crystal & symmetry & case & functional & remark & result \\
\hline
Ti3C2O & C2/m & (010) facet, film thickness 9.1 Å & HSE06 & - & calculated band gap 0.00 eV \\
Y5Te & P4/mmm & (110) facet, film thickness 10.7 Å & r²SCAN & - & work function 2.89 eV \\
Sr2Ir4InSb3 & C222 & gallium dopant on an antimony site (GaSb) (4-fold site), 1-in-9 replacement & SOGGA11 & doubtful: it includes the strain energy of another functional's geometry & substitution energy 0.44 eV \\
Sr2AgCu3Sb4 & P-4m2 & neutral antisite copper on the antimony sublattice (CuSb) (site 3 of 3), relative to the pure elements, supercell of 40 atoms & PBEsol & - & formation energy 1.86 eV \\
AgCd2AlO4 & I-42m & (100) surface, 12.6 Å film & PBEsol & - & electron affinity 6.62 eV \\
YAuAgAl & F-43m & (110) surface, 7.1 Å film & PBEsol & - & work function 3.75 eV \\
PNF2 & Cmc2_1 & tin dopant on a phosphorus site (SnP), 1-in-8 replacement & GW (G0W0 from r²SCAN) & - & calculated widest gap near the Fermi level 4.080 eV; calculated gap between filled and empty levels 2.518 eV \\
AgCd2InSe4 & I-42m & - & r²SCAN & - & calculated widest gap near the Fermi level 0.666 eV; calculated gap between filled and empty levels 0.666 eV \\
HfTaV2Ge2 & P4mm & zirconium dopant on a hafnium site (Zr_Hf), 1-in-4 replacement & r²SCAN & - & density of states within about 0.4 eV of the Fermi level 0.433 states/eV per atom \\
LaPt2Ag3 & P6/mmm & - & HSE06 & - & density of states within about 0.4 eV of the Fermi level 0.290 states/eV per atom \\
stannite Cu2ZnGeS4 & I-42m & arsenic dopant on a germanium site (AsGe), 1-in-5 replacement & SOGGA11 & - & net spin moment of the cell 0.922 μB; largest spin moment on one atom 0.080 μB \\
Mg4PdAg2Sn & R-3m & neutral Sn-on-Mg antisite (14-fold site), 32-atom cell & PBEsol & - & density of states within about 0.4 eV of the Fermi level 0.297 states/eV per atom \\
HfZr3MoC5 & R3m & oxygen dopant on a carbon site (OC) (site 3 of 5), 1-in-15 replacement & r²SCAN & - & substitution energy -4.39 eV \\
TiNbAl2 & P4/mmm & neutral aluminum-site vacancy (VAl), relative to the pure elements, supercell of 32 atoms & MS0 & doubtful: it includes the strain energy of another functional's geometry & formation energy 2.91 eV \\
Si2GeSn & Fmm2 & (010) facet, slab thickness 4.8 Å, H-passivated & r²SCAN & - & ionization potential 4.95 eV \\
YRhBi2 & C2/m & silver dopant on a rhodium site (AgRh), 1-in-8 replacement & r²SCAN & doubtful: the cells may differ in a second way, such as a distortion that only some of them made, so their differences needn't come from the stated change & lattice constant a 6.507 Å; lattice constant b 6.712 Å; lattice constant c 9.773 Å; mean distance from the doped site to its 12 nearest neighbours 3.130 Å; change in volume per atom 2.134 % \\
Mg2Ga3AlO8 & C2/m & neutral gallium-site vacancy (VGa) (6-fold site), relative to the pure elements, supercell of 28 atoms & optB86b-vdW & doubtful: it includes the strain energy of another functional's geometry & formation energy 9.02 eV \\
Ti5Pt & P2/m & - & PET-OMAD-S (machine-learned potential) & - & shear modulus (Hill average) 24.46 GPa; Young's modulus (Hill average) 68.75 GPa; Poisson's ratio (Hill average) 0.406; longitudinal speed of sound in a polycrystal 4.513 km/s; transverse speed of sound in a polycrystal 1.799 km/s; elastic Debye temperature 241.2 K \\
Heusler FeCo2Ge & Fm-3m & Mo substituting for Ge, 1 in 8 & r²SCAN & - & lattice constant a 5.733 Å; mean distance from the doped site to its 8 nearest neighbours 2.494 Å; change in volume per atom 1.573 % \\
scheelite-type CaMoO4 & I4_1/a & gallium dopant on a molybdenum site (GaMo), 1-in-4 replacement & r²SCAN & - & lattice constant a 5.235 Å; lattice constant c 11.46 Å; mean distance from the doped site to its 4 nearest neighbours 1.857 Å; change in volume per atom 0.550 % \\
Y2TiNbGe2 & P-4m2 & - & MS2 & - & density of states within about 0.4 eV of the Fermi level 0.786 states/eV per atom \\
Ba3RuN3 & P6_3/m & (0001) facet, film thickness 10.9 Å & HISS & - & electron affinity 2.22 eV \\
UPdSn & P6_3/mmc & (10-10) facet, film thickness 8.5 Å & PBEsol+SOC & doubtful: the cells may be in different spin or electronic states, so their differences needn't come from the stated change & magnetic moment 0.83 μB/atom \\
Hf2Pt3Ni3 & P63/mmc & Y substituting for Hf (site 2 of 2), 1 in 12 & r²SCAN & - & lattice constant a 5.527 Å; lattice constant c 8.866 Å; mean distance from the doped site to its 12 nearest neighbours 2.802 Å; change in volume per atom 0.654 % \\
TaMo3Se7Te & P3m1 & neutral antisite tellurium on the molybdenum sublattice (TeMo) (site 2 of 3), relative to the pure elements, supercell of 36 atoms & r²SCAN+SOC & doubtful: it includes the strain energy of another functional's geometry & formation energy 5.04 eV \\
Hf5VC2N4 & P3m1 & neutral carbon-site vacancy (v_C) (next to 3 Hf and 3 V), relative to the pure elements, supercell of 48 atoms & r²SCAN & doubtful: the cells may be in different spin or electronic states, so their differences needn't come from the stated change & formation energy 1.05 eV \\
Cd4SSe2Te & Amm2 & - & AM05 & doubtful: it includes the strain energy of another functional's geometry & formation energy -0.51 eV/atom \\
Pt2FeNi2Si2 & C2/m & - & r²SCAN & - & density 11.60 g/cm³; mean distance to the nearest neighbour 2.371 Å; lattice constant a 8.131 Å; lattice constant b 3.720 Å; lattice constant c 6.090 Å; β of the conventional cell 105.6 ° \\
MgCd3S3Se & P3m1 & (11-20) facet, film thickness 6.2 Å & r²SCAN & - & electron affinity 3.68 eV \\
Sc4ZrNi5 & P4/mmm & (110) facet, film thickness 6.6 Å & r²SCAN & - & work function 3.60 eV \\
Ba3Sr2Al5Sn & P-6m2 & mercury dopant on an aluminum site (HgAl) (4-fold site), 1-in-20 replacement & r²SCAN & - & lattice constant a 6.004 Å; lattice constant c 11.02 Å; mean distance from the doped site to its 4 nearest neighbours 2.764 Å; change in volume per atom 0.533 % \\
Cu3Si & Pmmn & neutral antisite copper on the silicon sublattice (CuSi), 32-site supercell, μ_Si at the Si-rich limit & HSE06 & doubtful: it includes the strain energy of another functional's geometry & formation energy 0.29 eV \\